DFT results

We ran r2SCAN meta-GGA on Ga substituting for Hg in HgZnS2 (P-4m2) (1 in 8) and found that its substitution energy is -0.34 eV. When TaVCrC2 (R3m, #160) is calculated with DFT (PBEsol), the density of states within about 0.4 eV of the Fermi level is 0.667 states/eV per atom.